DFT results

1. Nd4 S12 Si3 (#161): r²SCAN mean phonon frequency ⟨ω⟩ for Nd atoms 100 cm^-1, mean phonon frequency ⟨ω⟩ for Si atoms 393 cm^-1, mean phonon frequency ⟨ω⟩ for S atoms 247 cm^-1
2. ZnB2O4 (C2/c): r²SCAN mean phonon frequency ⟨ω⟩ for Zn atoms 168 cm^-1, mean phonon frequency ⟨ω⟩ for B atoms 842 cm^-1, mean phonon frequency ⟨ω⟩ for O atoms 586 cm^-1